Calculated properties

formula; symmetry; case; method; result
chalcopyrite CdSnSb2; -; +2.4% biaxial strain in the (100) plane; DFT-r2SCAN; calculated band gap 0.00 eV
Na2GeN2; No. 139; -1.5% biaxial strain in the (100) plane; DFT-HSE06; calculated band gap 1.44 eV
Mg2YPt2; No. 139; -; optB88-vdW; average volume per atom 20.0 Å^3/atom
IrNi; R-3m; -; DFT (LDA); "DOS near E_F (about ±0.2 eV) 1.487 states/eV per atom; average electron speed at the Fermi level 3.552 10⁵ m/s; free-carrier plasma energy averaged over all directions 7.667 eV; bare in-plane plasma frequency ω_p,ab 7.757 eV; intraband plasma energy for polarisation parallel to the c axis 7.485 eV; directionally averaged resistivity–mean free path product 4.155 10⁻¹⁶ Ω m²"
K2ScInCl6; No. 148; -; DFT-HSE06; calculated band gap 3.89 eV
ScInAl2O6; No. 164; at 12 GPa; DD-RSH-CAM; calculated band gap 6.55 eV
BaBi2O4; No. 166; -; optB88-vdW; single-crystal elastic constant C44 -0.97 GPa
ordered VSi0.5Ge0.5; No. 4; -; DFT-r2SCAN; "theoretical density 6.168 g/cm3; average distance from each atom to its closest neighbor 2.412 Å; lattice parameter a 4.775 Å; lattice parameter b 4.777 Å; c-axis lattice parameter 4.783 Å; β (conventional cell) 90.78 °"